Calculated properties

Formula	Case	Theory	min. WBO(Zr–O_L)	Highest Wiberg bond order from Zr to the ligand's O	Lowest Wiberg index between zirconium and a hydroxo ligand	max. WBI(Zr–OH)	Zr–OH2 Wiberg bond index
aqueous [Zr(H3SiO4)2(OH)3(H2O)]⁻	distorted octahedral, singlet, ligand bound by 2 O, protonated at O ×6; ligand, in any protonation state: silicate	ωB97M-V/SMD//B3LYP-D4 with no outer waters	0.51	0.62	0.64	0.85	0.26